Computed values

Task: estimate the MACE-MPA-0 (machine-learned potential) result for C2 Si1 Ta1 [#156].
Answer: atomic volume 12 Å3/atom